1. α-cristobalite SiO2(101) with 4.9 NH2 per nm², etch step (*O)3SiF + HF(g) → (*O)2SiF2 + *OH (HF breaking the Si-O back bond), 1.63 nm² cell: r2SCAN+rVV10 (remark: the surface is metastable, as it has a lower form) ΔE_ZPE, adsorbed reactant to TS -0.07 eV, ΔZPE (separated reactants → TS) 0.01 eV, zero-point energy term in the adsorption energy of the pre-reaction complex 0.08 eV, zero-point term in the energy of reaction, referenced to the separated reactants 0.10 eV